DFT results

## low quartz (SiO₂), vacancy-S pair (VSi–SO), charge -1, spin 1/2, about C1 symmetry, nucleus: O with 2 Si at 1.60 to 1.83 Å, 2.77 Å from the atom with the most spin
r2SCAN on HSE06 geometries results
remark: this charge is never the stable one; in a test radical the isotropic part was over 25% off the all-electron value
isotropic ¹⁷O hyperfine coupling a: -4.74 MHz
axial ¹⁷O hyperfine coupling b (A∥ = a + 2b): -2.38 MHz

## dissociative ionization of gaseous Cr(CO)₄(N₂) by electron impact to give Cr(CO)₄ + N₂⁺ + 2 e⁻
B2GP-PLYP-D3(BJ)//ωB97X-D3(BJ) results
remark: this method's mean absolute error is over its lab check's limit
thermochemical threshold energy at 0 K: 16.61 eV

## H₂* → 2H* step on Ru(10-15) precovered with 2,4-dimethylpentadienyl (dmpd) at 1.8 per nm², 1.69 nm² cell, dmpd: 2,4-dimethylpentadienyl
rev-vdW-DF2 results
remark: this method missed its lab check on clean surfaces' barriers; any barrier to entering the layer is left out
energy of the transition state relative to the gas-phase reactant: -0.54 eV

## polar orthorhombic (Pca21) HfO₂ with La on 6.25% of the cation sites and Ta on 6.25% of the cation sites, clamped to the polar phase's (001) plane at 0% biaxial strain, in its own lowest orientation, one quasi-random Hf28La2Ta2O64 cell
r2SCAN+rVV10 results
effective coordination number of La: 6.8
mean bond length of La: 2.368 Å
effective coordination number of Hf: 6.7
mean bond length of Hf: 2.134 Å
effective coordination number of Ta: 6.5
mean bond length of Ta: 2.045 Å

## amorphous In-Zn-O with In:Zn = 1:5, Zn atom (bonded to 4 O; 3.92 Å from the defect) at interstitial H (charge -1; as H on metal; nearest metals In at 1.8 Å, Zn at 1.8 Å, Zn at 2.8 Å, Zn at 2.9 Å and Zn at 3.0 Å)
LAK on r2SCAN geometries results
remark: such values missed their lab check; a learned potential made the glass; usually not the lowest form at this charge
quadrupole coupling C_Q of ⁶⁷Zn: -21.9 MHz

## B1 MgO, Tc replacing Mg (TcMg), charge +1, spin 1, about D4h symmetry, nucleus: Tc with 6 O at 2.05 to 2.12 Å, part of the defect and with the most spin
HSE results
net spin on the atom (in its Voronoi cell): 1.639 electrons
net s spin on the atom (in its PAW sphere): 0.006 electrons
net p spin on the atom (in its PAW sphere): 0.004 electrons
net d spin on the atom (in its PAW sphere): 1.527 electrons
net f spin on the atom (in its PAW sphere): 0.001 electrons

## amorphous In-Ga-O with In:Ga = 2:1, In atom (bonded to 6 O; 2.71 Å from the defect) at interstitial H (charge -1; as a hydroxyl; nearest metals In at 2.5 Å, In at 2.7 Å, In at 2.7 Å, In at 2.7 Å and In at 2.8 Å)
LAK on r2SCAN geometries results
remark: such values missed their lab check, which had only other elements; a learned potential made the glass; metals trap two of the electrons, and in HSE06 such forms are almost never as stable as charge +1; includes a lasting rearrangement of the glass
quadrupole coupling C_Q of ¹¹⁵In: -175 MHz

## clean Nb(110) single-crystal surface, ordered monolayer of the thiol C4H10S (R-SH → RS* + ½ H2, R = butyl), 3.72 molecules per nm², 2 per cell
r2SCAN+rVV10 on rev-vdW-DF2 geometries results
remark: not checked against measurements
reaction energy per molecule (from the uncoated surface and the gas, negative if favourable): -3.25 eV
work function of the uncoated surface: 4.68 eV